Simulation summary

1. monoclinic In₂TiS₃ (P2₁/m): TM (remark: doubtful: it includes the strain energy of another functional's geometry) formation enthalpy -0.9 eV per atom
2. tetragonal C₆H₈FNS₂ (P4₁): rVV10 incompressibility 15 GPa